{"formula": "NiAs-type aluminium arsenide", "case": "under biaxial strain of +2.4% in the (0001) plane", "xc": "SCAN", "electronic density of states near the Fermi level (within about 0.2 eV) [states/eV per atom]": 0.129, "energy relative to the unstrained structure [meV atom⁻¹]": 11.39, "average in-plane stress (tensile positive) [GPa]": 4.375}
{"formula": "Pt3S3SeTe2", "sg": "P3m1", "case": "under biaxial strain of -2.4% in the (0001) plane", "xc": "optB88-vdW", "electronic density of states near the Fermi level (within about 0.2 eV) [states/eV per atom]": 0.287}
{"formula": "AsBaHHg", "sg": "P4/nmm", "case": "under biaxial strain of -1% in the (001) plane", "xc": "GGA-PBEsol", "electronic density of states near the Fermi level (within about 0.2 eV) [states/eV per atom]": 0.115, "energy relative to the unstrained structure [meV atom⁻¹]": 0.394, "average in-plane stress (tensile positive) [GPa]": -0.407}
{"formula": "lutetium monosilicide (LuSi)", "sg": "Cmcm", "xc": "HSE", "electronic density of states near the Fermi level (within about 0.2 eV) [states/eV per atom]": 0.361, "Fermi-surface average of v_F [10⁵ m/s]": 6.251}
{"formula": "GeNi4Y", "sg": "Cmmm", "xc": "GGA-PBEsol", "electronic density of states near the Fermi level (within about 0.2 eV) [states/eV per atom]": 0.651, "Hill-averaged shear modulus G_H [GPa]": 73.60, "Young's modulus (Voigt–Reuss–Hill average) [GPa]": 192.2, "ν_VRH": 0.306, "polycrystalline longitudinal elastic wave velocity v_l [km s⁻¹]": 5.697, "transverse elastic wave velocity in the polycrystal [km s⁻¹]": 3.013}
{"formula": "Hf2ZrAgN", "sg": "P4/mmm", "xc": "GGA-PBEsol", "electronic density of states near the Fermi level (within about 0.2 eV) [states/eV per atom]": 0.485, "Hill-averaged shear modulus G_H [GPa]": 90.75, "Young's modulus (Voigt–Reuss–Hill average) [GPa]": 230.7, "elastic tensor component C11 [GPa]": 327.4, "elastic tensor component C12 [GPa]": 94.07, "elastic tensor component C13 [GPa]": 85.28}
{"formula": "AlRh2Ta", "sg": "P4/mmm", "xc": "r2SCAN+rVV10+SOC", "electronic density of states near the Fermi level (within about 0.2 eV) [states/eV per atom]": 0.478, "Fermi-surface average of v_F [10⁵ m/s]": 6.137}
{"formula": "AlMn3V2", "sg": "P4/mmm", "xc": "r2SCAN+rVV10", "remark": "doubtful", "electronic density of states near the Fermi level (within about 0.2 eV) [states/eV per atom]": 0.452, "electron spin polarization in an energy window around E_F [%]": 25.74, "highest spin magnetic moment among all atomic sites [μB]": 3.150}
{"formula": "AsAu", "sg": "P-3m1", "case": "at the lattice parameters of PtAs", "xc": "HSE12s", "electronic density of states near the Fermi level (within about 0.2 eV) [states/eV per atom]": 0.320, "Fermi-surface average of v_F [10⁵ m/s]": 9.813}
{"formula": "RuIr3", "sg": "P-6m2", "xc": "BEEF-vdW", "electronic density of states near the Fermi level (within about 0.2 eV) [states/eV per atom]": 1.178, "Fermi-surface average of v_F [10⁵ m/s]": 4.644}
{"formula": "Co2Mo", "sg": "Cmcm", "case": "external pressure of 10 GPa", "xc": "GGA-PBEsol", "electronic density of states near the Fermi level (within about 0.2 eV) [states/eV per atom]": 1.064}
{"formula": "BaAu3B2", "sg": "P6/mmm", "xc": "r2SCAN+SOC", "electronic density of states near the Fermi level (within about 0.2 eV) [states/eV per atom]": 0.356}